- gas-phase reaction MoO2Br2 + HOSiH2OSiH2OH → MoO(OSiH2OSiH2OH)(OH)Br2, second reactant: a molecular model of a pair of neighbouring silanols; surface modeled: silica: ωB97X-D3(BJ) (remark: the new group bends back onto the metal, which a surface may not allow) distance between the newly bonded Mo and O atoms in the product 1.85 Å, MBO of the newly formed Mo–O bond in the product 0.95, distance between the newly bonded H and O atoms in the product 0.97 Å, Hirshfeld (stockholder) charge of molybdenum in the product 0.90 e